Formula  System  Method  Average B–Si bond length (3 bonds of the defect B, 64-site supercell, single k-point) [Å]  net μ_spin [Bohr magnetons]
diamond cubic Si  complex formed by an In substitutional and a B substitutional, defect charge -1, point group C3v  r²SCAN  2.044  1